First-principles data

Crystal, Case, Method, Remark, Isotropic ¹¹⁵In hyperfine coupling a [MHz], Axial ¹¹⁵In hyperfine coupling b (A∥ = a + 2b) [MHz]
bixbyite In2O3, "iridium-on-indium substitution (Ir_In), charge +2, spin 1, on the In site with 6 O at a mean 2.18 Å, about Ci symmetry, nucleus: In with 6 O at 2.10 to 2.41 Å, 3.39 Å from the atom with the most spin, mean of 2 alike", HSE06, the isotropic part lacks core polarization, 36.7, 4.07